[HSE] CaH4As2O8 (P-1): ε∞ = 2.66, n = 1.63, birefringence = 0.060, normal-incidence reflectance below the band gap = 0.057, electronic part of the polarisability (αel) = 13.9 Å³ per formula unit
[r²SCAN] monoclinic Ba2CaF8 (Cm, #8) (remark: without LO-TO splitting): highest-frequency Γ mode without LO–TO splitting = 361 cm-1
[r²SCAN] rhombohedral YSc(BO3)2 (R-3, #148), at T = 300 K: a-axis lattice thermal conductivity = 9.3 W m-1 K-1, lattice thermal conductivity κl in the b direction = 9.3 W m-1 K-1, LTC along the c-axis = 7.6 W m-1 K-1
[r2SCAN with spin–orbit coupling] SrY2O4 (Pnma), holes: thermopower S with 1e+18 carriers/cm³ at 600 K = 754 μV/K, thermopower S with 1e+19 carriers/cm³ at 600 K = 556 μV/K, thermopower S with 1e+20 carriers/cm³ at 600 K = 359 μV/K, thermopower S with 1e+21 carriers/cm³ at 600 K = 176 μV/K
[r²SCAN] tetragonal dizirconium silicide (I4/mcm, #140): temperature coefficient of resistance (TCR) at 300 K = 0.38 % per K, volume resistivity at 77 K = 2.4 μΩ cm, electrical resistivity ρ at 300 K of a 8 nm wire oriented along the most favourable of the three axes = 20 μΩ cm, current-weighted average electron MFP ⟨ℓ⟩ at 300 K = 9.9 nm, Drude momentum relaxation time at 300 K = 19 fs, Wiedemann–Franz estimate of κe at T = 300 K = 36 W m-1 K-1
[r²SCAN] tetragonal Nb4N5 (I4/m, #87) (remark: without LO-TO splitting): highest-frequency Γ mode without LO–TO splitting = 650 cm-1
[HSE06 with spin–orbit coupling] monoclinic BiSbF8 (P21/m, #11), p-type conduction: thermopower S with 1e+18 carriers/cm³ at 300 K = 701 μV/K, thermopower S with 1e+19 carriers/cm³ at 300 K = 503 μV/K, thermopower S with 1e+20 carriers/cm³ at 300 K = 307 μV/K, thermopower S with 1e+21 carriers/cm³ at 300 K = 122 μV/K
[r²SCAN] Gd3Y13O24 (C2): upper limit of the phonon spectrum = 606 cm-1, zone-center wavenumber νLO of the highest longitudinal mode = 603 cm-1, average phonon frequency = 314 cm-1, Debye temperature from the first moment of the phonon density of states = 603 K, largest frequency gap in the phonon band structure = 33 cm-1, zero-point energy correction = 58.4 meV atom⁻¹
[r²SCAN] monoclinic BaMg2Si2O7 (C2/c, #15): E_above_hull = 3 meV atom⁻¹, cohesive energy = 6.04 eV/atom, theoretical density = 3.72 g/cm3
[r²SCAN] monoclinic Ca3Al2As4 (C2/c, #15), at T = 300 K: lattice contribution to the thermal conductivity along a within one grain of size 100 nm = 1.5 W m-1 K-1, lattice thermal conductivity along the b axis within a single 100 nm grain = 1.8 W m-1 K-1, lattice thermal conductivity κL of an individual 100 nm crystallite along the c axis = 1.5 W m-1 K-1
[r2SCAN+rVV10] hexagonal platinum(IV) sulfide (P63mc, #186), at T = 300 K: median mean free path of heat carriers = 270 nm, median vg of heat-carrying phonons = 3.0 km s⁻¹, median relaxation time of heat-carrying phonons = 63 ps
[r²SCAN] monoclinic K1.5Na0.5SeO4: Fröhlich α (electrons) = 4.05, electron-polaron binding energy Eb = 154 meV, electron polaron effective mass = 1.5 mₑ, mean LO phonon frequency ωLO = 36 meV
[r²SCAN] MgS2 (Pa-3), at 600 K: phonon frequency below which 50% of the heat is carried for a grain size of 100 nm = 111 cm-1, phonon frequency below which 90% of the heat is carried for a grain size of 100 nm = 218 cm-1
[r2SCAN+rVV10] RbDyS2 (R-3m), at 300 K: phonon frequency below which 50% of the heat is carried for a grain size of 100 nm = 65 cm-1, phonon frequency below which 90% of the heat is carried for a grain size of 100 nm = 118 cm-1
[r²SCAN] Mn2P2S7 (C2), at 600 K: a-axis lattice thermal conductivity = 1.1 W m-1 K-1, lattice thermal conductivity κl in the b direction = 0.95 W m-1 K-1, LTC along the c-axis = 1.1 W m-1 K-1
[r2SCAN with spin–orbit coupling] cubic La3Au3Sb4 (I-43d, #220), n-type carriers (remark: The undoped crystal's own electrons and holes change the coefficient by 10 μV/K or more up to 10¹⁸ per cm³ at 600 K and up to 10¹⁹ at 900 K, and the second set's often at heavier doping and lower temperature too. Those values hang on the gap, and on giving electrons and holes the same relaxation time. r2SCAN usually makes a gap too narrow. HSE06 gives these bands a gap of 0.77 eV): peak thermoelectric power factor per relaxation time at 300 K for a thermopower magnitude of 100 μV/K or more = 12 ×10¹⁰ W/(m K² s)